According to r²SCAN on HSE06 geometries, a silver-on-titanium substitution (Ag_Ti) in rutile (TiO₂) (charge 0, spin 1/2, about D2h symmetry) (remark: this charge is never the stable one) has a total net spin on silver atoms of 0.38 electrons, a total net spin on oxygen atoms of 0.52 electrons and a total net spin on titanium atoms of 0.10 electrons. At the r²SCAN on HSE06 geometries level, a silver-on-gallium substitution (Ag_Ga) in GaN (charge state +1, total spin 3/2, approximate point group C3v) shows a total net spin on silver atoms of 0.55 electrons, a total net spin on gallium atoms of -0.02 electrons and a total net spin on nitrogen atoms of 2.47 electrons.